DFT results

| Crystal | Space group | System | Functional | Remark | Result | expt. |
|---|---|---|---|---|---|---|
| tetragonal FeGaAl | P4₂/mmc, #131 | - | r2SCAN | not the ground state | density ρ 5.506 g/cc; mean nearest-neighbour distance 2.475 Å; lattice constant a 4.233 Å; unit-cell parameter c 5.135 Å; mean distance d_avg of the 10 nearest atoms from the Fe site 2.494 Å | - |
| tetragonal Ca₅Cd₄Al | P4/mmm, #123 | - | r2SCAN | - | density ρ 4.101 g/cc; mean nearest-neighbour distance 3.278 Å; lattice constant a 3.804 Å; unit-cell parameter c 18.95 Å; first-shell ⟨d⟩ at the Cd site 3.439 Å | - |
| monoclinic Mg₂Al | C2/c, #15 | - | r2SCAN | - | density ρ 2.095 g/cc; mean nearest-neighbour distance 2.995 Å; lattice constant a 9.061 Å; b lattice parameter 5.271 Å; unit-cell parameter c 5.907 Å; conventional unit-cell parameter β 121.8 degrees | - |
| tetragonal FeGe₂ | P4/mmm, #123 | opposite spins on successive (110) layers | PBEsol | - | density ρ 7.899 g/cc; mean nearest-neighbour distance 2.457 Å | FeGe2 (tetragonal, I4/mcm): density = 7.7 g/cm³ |
| Y3Sc3C2 | C2/m | C2/m order with 50% unlike pairs | r2SCAN | - | density ρ 3.877 g/cc; mean nearest-neighbour distance 2.350 Å; lattice constant a 5.955 Å; b lattice parameter 10.91 Å; unit-cell parameter c 5.902 Å; conventional unit-cell parameter β 108.0 degrees | - |
| monoclinic Mg₂SnSi₂O₈ | C2/m, #12 | - | HSE06 | - | density ρ 4.455 g/cc; mean nearest-neighbour distance 1.852 Å; lattice constant a 10.24 Å; b lattice parameter 5.504 Å; unit-cell parameter c 4.984 Å; conventional unit-cell parameter β 111.2 degrees | - |
| SrCu2BiF8 | P-1 | - | r2SCAN | - | density ρ 5.563 g/cc; mean nearest-neighbour distance 2.058 Å; lattice constant a 4.049 Å; b lattice parameter 5.394 Å; unit-cell parameter c 8.035 Å; mean distance d_avg of the 4 nearest atoms from the Cu site 2.003 Å | - |
| B5N4Sb | Imm2 | - | r2SCAN | - | density ρ 4.749 g/cc; mean nearest-neighbour distance 1.685 Å; lattice constant a 2.648 Å; b lattice parameter 16.01 Å; unit-cell parameter c 3.825 Å; mean distance d_avg of the 4 nearest atoms from the Sb site 2.326 Å | - |
| rhombohedral Mg₅HgSSe₅ | R3, #146 | - | HSE06 | - | density ρ 3.969 g/cc; mean nearest-neighbour distance 2.535 Å; lattice constant a 7.283 Å; unit-cell parameter c 20.46 Å; mean distance d_avg of the 4 nearest atoms from the Mg site 2.554 Å | - |
| Zn6TiO8 | Fm-3m | - | HSE06 | - | density ρ 6.014 g/cc; mean nearest-neighbour distance 2.055 Å; mean distance d_avg of the 6 nearest atoms from the Zn site 2.145 Å | - |
| CaZn5As4 | P-3m1 | - | r2SCAN | - | density ρ 5.640 g/cc; mean nearest-neighbour distance 2.588 Å; lattice constant a 4.076 Å; unit-cell parameter c 13.64 Å; first-shell ⟨d⟩ at the Zn site 2.606 Å | - |
| rhombohedral CdCu₃O₄ | R3̄m, #166 | - | r2SCAN | - | density ρ 7.504 g/cc; mean nearest-neighbour distance 2.133 Å; lattice constant a 3.064 Å; unit-cell parameter c 29.96 Å; mean distance d_avg of the 6 nearest atoms from the Cu site 2.116 Å | - |
| monoclinic Sc₃InGa₂Al₄As₁₀ | C2, #5 | - | HSE06 | - | density ρ 4.143 g/cc; mean nearest-neighbour distance 2.512 Å; lattice constant a 5.782 Å; b lattice parameter 29.89 Å; unit-cell parameter c 5.781 Å; conventional unit-cell parameter β 90.06 degrees | - |
| orthorhombic MnVRh₁₀ | Imm2, #44 | - | PBEsol | not the ground state | density ρ 11.81 g/cc; mean nearest-neighbour distance 2.628 Å; lattice constant a 8.035 Å; b lattice parameter 8.552 Å; unit-cell parameter c 4.645 Å; mean distance d_avg of the 12 nearest atoms from the Mn site 2.663 Å | - |
| cubic ordered V₃Sn₀.₅Ge₀.₅ | Pm3̄, #200 | - | r2SCAN | - | density ρ 7.287 g/cc; mean nearest-neighbour distance 2.403 Å; lattice constant a 4.838 Å; mean distance d_avg of the 12 nearest atoms from the Ge site 2.679 Å | - |
| monoclinic Sn₃Br₈ | P2₁/c, #14 | - | r²SCAN+rVV10 | - | density ρ 4.774 g/cc; mean nearest-neighbour distance 2.662 Å; lattice constant a 7.489 Å; b lattice parameter 6.880 Å; unit-cell parameter c 14.48 Å; conventional unit-cell parameter β 111.9 degrees | - |
| tetragonal BaIn₆Si₂ | P4/mmm, #123 | - | r2SCAN | - | density ρ 6.260 g/cc; mean nearest-neighbour distance 2.947 Å; mean distance d_avg of the 5 nearest atoms from the Si site 2.809 Å | - |
| BaLaS2Br | P4/nmm | - | r2SCAN | - | density ρ 4.625 g/cc; mean nearest-neighbour distance 2.922 Å; lattice constant a 4.455 Å; unit-cell parameter c 15.21 Å; mean distance d_avg of the 4 nearest atoms from the Br site 3.150 Å | - |
| monoclinic TiZrVTe₆ | Cm, #8 | - | r²SCAN+rVV10 | - | density ρ 6.269 g/cc; mean nearest-neighbour distance 2.778 Å; lattice constant a 14.86 Å; b lattice parameter 3.812 Å; unit-cell parameter c 9.442 Å; conventional unit-cell parameter β 108.9 degrees | - |
| Al3Sc2In2N7 | I4/mmm | - | r2SCAN | - | density ρ 5.559 g/cc; mean nearest-neighbour distance 2.057 Å; lattice constant a 3.135 Å; unit-cell parameter c 30.31 Å; mean distance d_avg of the 6 nearest atoms from the Al site 2.147 Å | - |
| cubic VWMnGe | F4̄3m, #216 | - | r2SCAN | not the ground state; doubtful | density ρ 11.28 g/cc; mean nearest-neighbour distance 2.588 Å; lattice constant a 5.976 Å; mean distance d_avg of the 8 nearest atoms from the W site 2.588 Å | - |
| Zr5In2Ge | I4/mmm | - | r2SCAN | - | density ρ 7.446 g/cc; mean nearest-neighbour distance 3.055 Å; lattice constant a 4.375 Å; unit-cell parameter c 17.68 Å; mean distance d_avg of the 12 nearest atoms from the Ge site 3.059 Å | - |
| MgCu2WN4 | I-42m | - | r2SCAN | - | density ρ 6.776 g/cc; mean nearest-neighbour distance 1.932 Å; lattice constant a 4.635 Å; unit-cell parameter c 8.925 Å; mean distance d_avg of the 4 nearest atoms from the Cu site 1.998 Å | - |
| FeCoPt | Pnma | - | PBEsol | - | density ρ 13.80 g/cc; mean nearest-neighbour distance 2.538 Å; lattice constant a 4.479 Å; b lattice parameter 4.208 Å; unit-cell parameter c 7.910 Å; mean distance d_avg of the 12 nearest atoms from the Pt site 2.613 Å | - |
| tetragonal PtCo₃Al₄ | P4/mmm, #123 | - | r2SCAN | - | density ρ 8.276 g/cc; mean nearest-neighbour distance 2.479 Å; lattice constant a 2.801 Å; unit-cell parameter c 12.27 Å; mean distance d_avg of the 8 nearest atoms from the Pt site 2.681 Å | - |
| orthorhombic GdRhGa | Cmcm, #63 | - | PBEsol | - | density ρ 9.683 g/cc; mean nearest-neighbour distance 2.707 Å; lattice constant a 3.613 Å; b lattice parameter 10.80 Å; unit-cell parameter c 5.800 Å; shortest interatomic distance involving Rh 2.562 Å | - |
| monoclinic ordered FeNi₂Se₀.₅S₁.₅ | Cm, #8 | - | r2SCAN | - | density ρ 6.957 g/cc; mean nearest-neighbour distance 2.173 Å; lattice constant a 10.88 Å; b lattice parameter 4.803 Å; unit-cell parameter c 5.508 Å; conventional unit-cell parameter β 120.1 degrees | - |
| tetragonal YHfGe | P4/nmm, #129 | - | r2SCAN | - | density ρ 8.249 g/cc; mean nearest-neighbour distance 2.954 Å; lattice constant a 4.175 Å; unit-cell parameter c 7.853 Å; mean distance d_avg of the 8 nearest atoms from the Hf site 2.934 Å | - |
| tetragonal Sc₄CPb₂ | I4/mmm, #139 | - | r2SCAN | - | density ρ 6.660 g/cc; mean nearest-neighbour distance 2.489 Å; lattice constant a 4.478 Å; unit-cell parameter c 15.07 Å; mean distance d_avg of the 9 nearest atoms from the Pb site 3.137 Å | - |
| ZnGe3C2 | P3m1 | - | r2SCAN | - | density ρ 5.500 g/cc; mean nearest-neighbour distance 1.954 Å; lattice constant a 3.459 Å; unit-cell parameter c 8.956 Å; mean distance d_avg of the 3 nearest atoms from the Zn site 2.071 Å | - |
| Cs2Zn2SbP | Pmmn | - | r2SCAN | - | density ρ 4.699 g/cc; mean nearest-neighbour distance 2.866 Å | - |
| cubic BaCaRuGaO₆ | F4̄3m, #216 | - | HSE06 | not the ground state | density ρ 6.158 g/cc; mean nearest-neighbour distance 2.106 Å; lattice constant a 7.825 Å; mean distance d_avg of the 6 nearest atoms from the Ga site 1.977 Å | - |